Simulation summary

When the F–B complex (F_i–B_C) in 4H-SiC in P63mc, No. 186 (4H polytype, charge +1, spin 1/2, on the quasi-cubic site of C, about Cs symmetry, nucleus: B with 1 F at 1.43 Å and 3 Si at 1.92 to 2.08 Å, part of the defect and with the most spin) is calculated with HSE06 hybrid DFT (remark: in a test radical the isotropic part was over 25% off the all-electron value), the smallest-magnitude principal value of the ¹¹B hyperfine tensor is -13.4 MHz, the principal ¹¹B hyperfine coupling constant with the second-largest absolute value is -16.4 MHz, the ¹¹B principal hyperfine component Azz (largest in magnitude) is 73.7 MHz and the core spin-polarisation contribution to the ¹¹B Fermi contact term is -38.0 MHz.
We ran HSE06 hybrid DFT on the N self-interstitial in BN in F-43m, No. 216 (charge 0, spin 1/2, about D2 symmetry, nucleus: B with 4 N at 1.56 to 1.59 Å, 2.84 Å from the atom with the most spin, mean of 4 alike) (remark: in a test radical the isotropic part was over 25% off the all-electron value) and found that its smallest-magnitude principal value of the ¹¹B hyperfine tensor is -0.03 MHz, its principal ¹¹B hyperfine coupling constant with the second-largest absolute value is -0.40 MHz, its ¹¹B principal hyperfine component Azz (largest in magnitude) is 2.27 MHz and its core spin-polarisation contribution to the ¹¹B Fermi contact term is 0.09 MHz.
We ran HSE06 hybrid DFT on the Fe–B complex (Fe_i–B_Si) in diamond cubic Si in Fd-3m, No. 227 (charge +1, spin 2, about Cs symmetry, nucleus: B with 4 Si at 2.10 to 2.17 Å and 1 Fe at 2.17 Å, part of the defect, 2.17 Å from the atom with the most spin) (remark: in a test radical the isotropic part was over 25% off the all-electron value) and found that its smallest-magnitude principal value of the ¹¹B hyperfine tensor is -3.19 MHz, its principal ¹¹B hyperfine coupling constant with the second-largest absolute value is -4.66 MHz, its ¹¹B principal hyperfine component Azz (largest in magnitude) is -5.87 MHz and its core spin-polarisation contribution to the ¹¹B Fermi contact term is -1.72 MHz.
We ran HSE06 hybrid DFT on B on Si's site next to B on Si's site in β-Si3N4 in P63/m (charge -1, spin 1/2, about Cs symmetry, nucleus: B with 4 N at 1.59 to 1.71 Å, part of the defect, 1.71 Å from the atom with the most spin) (remark: in a test radical the isotropic part was over 25% off the all-electron value) and found that its smallest-magnitude principal value of the ¹¹B hyperfine tensor is -14.3 MHz, its principal ¹¹B hyperfine coupling constant with the second-largest absolute value is -19.6 MHz, its ¹¹B principal hyperfine component Azz (largest in magnitude) is -20.6 MHz and its core spin-polarisation contribution to the ¹¹B Fermi contact term is 1.91 MHz.